According to r2SCAN + T-matrix and Boltzmann transport, an iron dopant on a carbon site in beta-carborundum (charge q = 0, off-site relaxation of Fe, quasi-interstitial beside the vacant site) (remark: this method missed its lab check; may not be converged in the phonon mesh; rough, as it's largely extrapolated to long waves) has a lattice thermal conductivity κ$_{L}$ (300 K, 1e21 defects/cm³) of 66.7 W m-1 K-1.